Calculated properties

| formula | system | functional | remark | E_DW [mJ/m²] |
|---|---|---|---|---|
| the 180° domain wall on (010) in polar orthorhombic (Pca21) HfO2 | with the tetragonal pattern kept and the polar layers in register, strained across the polar axis by 0% along a and +3% along b | PBEsol | not checked against measurements; the functionals may have ended in unlike forms of the wall | 293.6 |
| 180° wall with an (010) wall plane in the polar o-phase (Pca2_1) of Hf0.944Y0.028Nb0.028O2 | tetragonal pattern carried through the wall, polar layers unshifted, one random solid-solution snapshot, N = 216 sites | r²SCAN on r²SCAN+rVV10 geometries | not checked against measurements | 413 |